Simulation summary

## L12 NbIr₃
HSE06 results
enthalpy of formation: -0.79 eV atom⁻¹

## Zn₂CrS₄ (zinc chromium sulfide) (No. 40)
PET-OMat-S (machine-learned potential) results
remark: doubtful: it includes the strain energy of another functional's geometry
enthalpy of formation: -0.41 eV atom⁻¹

## ordered AlTe₀.₅S₀.₅ (No. 123)
PBEsol results
enthalpy of formation: -0.29 eV atom⁻¹

## Au₄Zn₄Ge (gold zinc germanide) (No. 139)
r2SCAN results
enthalpy of formation: -0.03 eV atom⁻¹